compound	symmetry	case	theory	mean transverse strain [%]
MgZnGeSiAs4	I-4, No. 82	-1.2% [110] uniaxial strain	HSE06 hybrid DFT	0.328
Ni2In3	P-3m1, No. 164	-2.4% [0001] uniaxial strain	r2SCAN meta-GGA	0.703
silicon(IV) oxide	P6322, No. 182	-0.8% [0001] uniaxial strain	HSE06 hybrid DFT	0.321
AgCu8	P-31m, No. 162	-0.5% [1-100] uniaxial strain	r2SCAN meta-GGA	0.161
InMnVF6	P312, No. 149	-1.2% [11-20] uniaxial strain	r2SCAN meta-GGA	1.098
Ga2Al3P5	R3m, No. 160	+2.4% [11-20] uniaxial strain	r2SCAN meta-GGA	-0.566
Fe4Ni3	I4/mmm, No. 139	-3.6% [001] uniaxial strain	r2SCAN meta-GGA	1.471
Pd6NiAg	P4/mmm	+1% uniaxial strain along [001]	DFT (PBEsol)	-0.399
CdTl4P4Se	R3m	+2.4% uniaxial strain along [1-100]	r2SCAN meta-GGA	-0.668
V3Se	I-42m, No. 121	+3% [001] uniaxial strain	r2SCAN meta-GGA	-1.004
Ti3Ru2Cu	P4/mmm, No. 123	+2.4% [001] uniaxial strain	r2SCAN meta-GGA	-0.662
Mg2InSbO6	R3, No. 146	-1% [0001] uniaxial strain	HSE06 hybrid DFT	0.244